Simulation summary

| crystal | case | theory | remark | TS Cu···O distance (bond cleavage) [Å] | carbon-oxygen distance in the activated complex (bond being formed) [Å] | transition-state imaginary-mode wavenumber with immobile slab atoms, sign dropped [cm^-1] | Bader charge on the adsorbate in the transition state (net) [e] | zero-point energy correction to the forward activation energy [eV] |
|---|---|---|---|---|---|---|---|---|
| the reaction Cu(acac)* + O* → Cu* + CH3C(O)2CHC(CH3)O* on Cu(111) | acac: acetylacetonate | rev-vdW-DF2 | the saddle is only one stage's, and another may be higher; DFT didn't follow the whole path | 2.64 | 1.43 | 45 | -1.45 | -0.02 |